{"formula": "SrGe₂", "sg": "R3̄m", "case": "(112̄0) surface plane, 8.2 Å thin film", "xc": "optPBE-vdW", "electron affinity [eV]": 3.37}
{"formula": "perovskite BiInO₃", "sg": "Pna2₁", "case": "(010) surface plane, 11.3 Å thin film", "xc": "PBEsol", "electron affinity [eV]": 3.21}
{"formula": "Li₂TiN₂", "sg": "P3̄m1", "case": "(112̄0) surface plane, 7.6 Å thin film", "xc": "PBEsol", "electron affinity [eV]": 2.84}
{"formula": "CdZnS₂", "sg": "P4̄m2", "case": "(100) surface plane, 17.7 Å thin film", "xc": "MS-B86bl", "electron affinity [eV]": 3.89}
{"formula": "MgIn2Se4", "sg": "I-42m", "case": "(101) surface, 15.5 Å film", "xc": "PBEsol", "electron affinity [eV]": 4.86}
{"formula": "GaAl₂As₃", "sg": "P6₃mc", "case": "(101̄0) surface plane, 10.4 Å thin film", "xc": "HSEsol", "electron affinity [eV]": 3.77}
{"formula": "GaAlSe3", "sg": "R3c", "case": "(11-20) surface, 12.9 Å film", "xc": "HSE06", "remark": "doubtful: the cells may differ in a second way, such as a distortion that only some of them made, so their differences needn't come from the stated change", "electron affinity [eV]": 4.87}
{"formula": "MgCd₂Sn₂Se₅", "sg": "R3m", "case": "(112̄0) surface plane, 8.1 Å thin film", "xc": "HSE06", "electron affinity [eV]": 3.94}
{"formula": "Pb3SeTe2", "sg": "Immm", "case": "(001) surface, 13.4 Å film", "xc": "r2SCAN", "electron affinity [eV]": 4.06}
{"formula": "BaWN₃", "sg": "C2/m", "case": "(110) surface plane, 14.9 Å thin film", "xc": "PBEsol", "electron affinity [eV]": 1.52}
{"formula": "KNaCdSnS₄", "sg": "I4̄", "case": "(100) surface plane, 7.0 Å thin film", "xc": "r2SCAN+rVV10", "electron affinity [eV]": 3.81}
{"formula": "Hg₃ZnTe₄", "sg": "I4̄2m", "case": "(100) surface plane, 9.6 Å thin film", "xc": "r2SCAN", "electron affinity [eV]": 4.08}
{"formula": "BeCd₃S₂Te₂", "sg": "R3m", "case": "(112̄0) surface plane, 6.3 Å thin film", "xc": "HSE12", "electron affinity [eV]": 3.48}
{"formula": "ZrSnSSe₃", "sg": "Pmn2₁", "case": "free-standing 2D crystal, 1-layer", "xc": "HSE06+D3(BJ)", "remark": "doubtful: this k-mesh is coarse for a metal", "electron affinity [eV]": 5.95}
{"formula": "LiAlSe2", "sg": "I-42d", "case": "(110) surface, 10.3 Å film", "xc": "LDA", "electron affinity [eV]": 3.70}
{"formula": "GeP", "case": "free-standing 2D crystal", "xc": "HSE06", "electron affinity [eV]": 4.11}